DFT results

monoclinic hafnia, silver-for-hafnium substitution (AgHf), charge 0, spin 1/2, about C1 symmetry, nucleus: Hf with 7 O at 2.04 to 2.26 Å, 2.1 Å from the atom with the most spin / PBEsol on HSE06 geometries (remark: the isotropic part lacks core polarization) / ¹⁷⁷Hf Fermi contact hyperfine interaction: -15.5 MHz / ¹⁷⁷Hf dipolar HFC A<sub>dip</sub> (A∥ = A<sub>iso</sub> + 2A_dip): -0.52 MHz